Ba3OTe2 [P4/nmm] by r2SCAN meta-GGA -> density 4.78 g/cm³, energy above competing phases 157 meV/atom, cohesive energy 4.46 eV/atom
ZnLa$_{3}$Si$_{3}$ [Imm2, No. 44] by r2SCAN meta-GGA -> density 5.48 g/cm³, energy above competing phases 17 meV/atom, cohesive energy 4.65 eV/atom, states at Fermi level 0.43 per eV per atom
SC16 GaAs [Pa-3] by Meep, on r2SCAN -> contrast of the mask's dense lines 91.7 %, mask's difference in best focus between two pitches 11.9 nm
orthorhombic CuSrO$_{2}$ by r2SCAN meta-GGA -> net moment 0.00 μB per atom
Li2PdO2 [Immm], temperature: 600, bands: hse06, doping: 19 by Boltzmann transport at a constant relaxation time (r2SCAN's bands fitted to HSE06's, with spin-orbit coupling) -> Seebeck coefficient with 10¹⁹ holes per cm³ at 600 K from the bands alone 589 μV/K, conductivity mass with 10¹⁹ holes per cm³ at 600 K 1.91 mₑ, complexity factor with 10¹⁹ holes per cm³ at 600 K 4.1, peak power factor with holes at 600 K for 10 fs 58.9 μW/(cm K²), peak power factor with holes at 600 K for 10 fs along the best axis 83.6 μW/(cm K²), ratio of the best axis's peak power factor with holes at 600 K to the worst axis's at that doping 3.7
beta-gallium sesquioxide by r2SCAN0 -> calculated least direct gap 5.57 eV, density 6.05 g/cm³, energy above competing phases -337 meV/atom [experimental value: smallest direct gap = 4.76 eV (β, monoclinic), density = 5.88 g/cm³ (β, X-ray density)]
Cr$_{3}$B$_{4}$ [Immm, No. 71], spin-restricted by r2SCAN meta-GGA -> density 6.02 g/cm³, cohesive energy 5.37 eV/atom, states at Fermi level 0.582 per eV per atom [experimental value: Cr3B4 (Immm): density = 5.76 g/cm³ (theoretical density)]
sekaninaite (Al$_{4}$Fe$_{2}$Si$_{5}$O$_{18}$) by r2SCAN+U -> calculated band gap 3.45 eV
Pd$_{7}$Li [Fm$\bar{3}$m, No. 225] by r2SCAN meta-GGA (remark: the magnetic order is undecided) -> net moment 0.20 μB per atom
zinc carbodiimide (ZnCN$_{2}$) [I$\bar{4}$2d, No. 122] by G0W0 from r2SCAN -> calculated excess of the least direct gap over the band gap by G0W0, before the exciton 0.43 eV
TaSbO4 [Pnna] by r2SCANh -> calculated band gap 4.12 eV [experimental value: TaSbO4 (phase not stated): band gap = 3.7 eV (powder)]
dialuminum trisulfide (Al$_{2}$S$_{3}$) [R$\bar{3}$c, No. 167] by r2SCAN meta-GGA -> bulk modulus 106 GPa
Fe$_{3}$Zr [P6$_{3}$/mmc, No. 194], (10$\bar{1}$1) surface by r2SCAN meta-GGA -> surface energy 2.38 J/m²
TaSb$_{3}$O$_{7}$ [P1, No. 1] by r2SCAN+rVV10 -> net moment 0.00 μB per atom
Co$_{2}$Se$_{2}$ICl [Pmm2, No. 25] by HSE06 hybrid DFT -> calculated band gap 0.47 eV
Sc5O [C2/c] by r2SCAN meta-GGA (remark: the magnetic order is undecided) -> net moment 0.13 μB per atom
RbTaS5 [P21/c] by r2SCANh, of the electrons alone, at long wavelengths -> birefringence 0.540, refractive index 2.209
Gd$_{3}$SbO$_{7}$ [Cmcm, No. 63] by HSE06, on the structure from r2SCAN -> electronic permittivity 3.89
CrPb$_{3}$O$_{6}$ [Cmc2$_{1}$, No. 36] by r2SCAN meta-GGA -> density 7.37 g/cm³, energy above competing phases 20 meV/atom, cohesive energy 4.46 eV/atom
Cu2Ga2SeS3 [C2], temperature: 300 by DFT (PBEsol) -> lattice thermal conductivity along c at 300 K by the Boltzmann equation in PBEsol 11.42 W/(m K)
TiLaTlO$_{4}$ [P4/nmm, No. 129] by r2SCAN+rVV10 -> density 7.27 g/cm³, energy above competing phases 28 meV/atom, cohesive energy 6.30 eV/atom
Bi$_{2}$Sn$_{3}$In$_{2}$ [Pnnm, No. 58] by r2SCAN+rVV10 -> width of the hyperbolic range of photon energy 0.00 eV, chroma C* 1, lightness L* 93.2, redness a* 0.00, yellowness b* 1, least plasma energy over polarisations 4.08 eV
orthorhombic lithium gallium diselenide by r2SCAN meta-GGA -> density 4.15 g/cm³, energy above competing phases -81 meV/atom, cohesive energy 3.42 eV/atom [experimental value: density = 4.24 g/cm³ (single crystal, calculated from X-ray cell)]
OsRu$_{8}$ [I4/mmm, No. 139] by r2SCAN meta-GGA -> density 13.54 g/cm³, energy above competing phases 127 meV/atom, cohesive energy 6.38 eV/atom, states at Fermi level 1.09 per eV per atom